Rb<sub>2</sub>PbCl<sub>6</sub>(111) on top of GeSb<sub>2</sub>Te<sub>4</sub>(0001)
functional: r2SCAN+rVV10 with HSE06 band edges
valence band offset ΔE<sub>v</sub> (positive if lower in GeSb<sub>2</sub>Te<sub>4</sub>): -2.33 eV

TbAsO<sub>4</sub>(100) on top of KPrS<sub>2</sub>(0001)
functional: r2SCAN+rVV10 with HSE06 band edges
remark: 4f levels left out
valence band offset ΔE<sub>v</sub> (positive if lower in KPrS<sub>2</sub>): -5.33 eV
conduction band offset ΔE<sub>c</sub> (positive if lower in KPrS<sub>2</sub>): -2.40 eV

Cu<sub>2</sub>O(110) on top of ZnTe(110)
functional: r2SCAN+rVV10 with HSE06 band edges
valence band offset ΔE<sub>v</sub> (positive if lower in ZnTe): 0.02 eV
conduction band offset ΔE<sub>c</sub> (positive if lower in ZnTe): -0.06 eV

MgSiAs<sub>2</sub>(001) on top of Ge(100), fit 2
functional: r2SCAN+rVV10 with dielectric-dependent hybrid r2SCAN band edges
remark: this method missed its lab check
valence band offset ΔE<sub>v</sub> (positive if lower in Ge): -1.13 eV
conduction band offset ΔE<sub>c</sub> (positive if lower in Ge): 0.23 eV

Pnma PbBr2(100) on P-3m1 BaMg2Bi2(10-11)
functional: r2SCAN+rVV10 with HSE06 band edges
valence band offset ΔE<sub>v</sub> (positive if lower in BaMg<sub>2</sub>Bi<sub>2</sub>): -3.23 eV

Y<sub>2</sub>GeO<sub>5</sub>(20-1) on top of AlP(110)
functional: r2SCAN+rVV10 with HSE06 band edges
valence band offset ΔE<sub>v</sub> (positive if lower in AlP): -2.39 eV
conduction band offset ΔE<sub>c</sub> (positive if lower in AlP): 1.21 eV

I4/mmm Ca2ZnN2(001) on P63/mmc MoTe2(0001)
functional: r2SCAN+rVV10 with HSE06 band edges
valence band offset ΔE<sub>v</sub> (positive if lower in MoTe<sub>2</sub>): 0.50 eV
conduction band offset ΔE<sub>c</sub> (positive if lower in MoTe<sub>2</sub>): 0.89 eV

Cu<sub>2</sub>CdGeSe<sub>4</sub>(001) on top of cubic CdS(100)
functional: r2SCAN+rVV10 with HSE06 band edges
valence band offset ΔE<sub>v</sub> (positive if lower in CdS): 0.59 eV
conduction band offset ΔE<sub>c</sub> (positive if lower in CdS): -0.69 eV

Y<sub>6</sub>WO<sub>12</sub>(11-20) on top of rhombohedral GeTe(11-20)
functional: r2SCAN+rVV10 with HSE06 band edges
valence band offset ΔE<sub>v</sub> (positive if lower in GeTe): -2.58 eV
conduction band offset ΔE<sub>c</sub> (positive if lower in GeTe): 1.14 eV

CuInS<sub>2</sub>(110) on top of Ga<sub>2</sub>AsP(112) [zincblende (110)], fit 2
functional: HSE06 hybrid DFT
remark: not checked against measurements
valence band offset ΔE<sub>v</sub> (positive if lower in Ga<sub>2</sub>AsP): -0.30 eV
conduction band offset ΔE<sub>c</sub> (positive if lower in Ga<sub>2</sub>AsP): -0.87 eV

Zn<sub>2</sub>SnO<sub>4</sub>(010) [spinel (110)] on top of AlInAs<sub>2</sub>(112) [zincblende (110)]
functional: r2SCAN+rVV10 with HSE06 band edges
valence band offset ΔE<sub>v</sub> (positive if lower in AlInAs<sub>2</sub>): -2.09 eV
conduction band offset ΔE<sub>c</sub> (positive if lower in AlInAs<sub>2</sub>): -0.67 eV

PdS(001) on top of SiC(110) (F-43m)
functional: r2SCAN+rVV10 with HSE06 band edges
valence band offset ΔE<sub>v</sub> (positive if lower in SiC): 0.44 eV
conduction band offset ΔE<sub>c</sub> (positive if lower in SiC): -0.91 eV